r²SCAN gives Pd3Te2 (R32) a bulk modulus of 86 GPa.
r²SCAN predicts that Ni2GaSi2 (P4/mmm) has a formation energy of -0.32 eV per atom.
r²SCAN gives LiBa4Ni (F-43m) a calculated band gap of 0.00 eV.
r²SCAN+rVV10 predicts that KAlSi2S6 (I4/mcm) has a net magnetic moment of 0.00 μB per atom.